CsCl-type NiAl(110)/3.4 N atoms per nm²/CsCl-type NiAl(110) junction, bottom-up layer sequence, 0° between close-packed rows | DFT (PBEsol) (remark: the same calculation in r2SCAN missed its lab check; an idealized interface) | W_sep at the weakest cut: 3.00 J m-2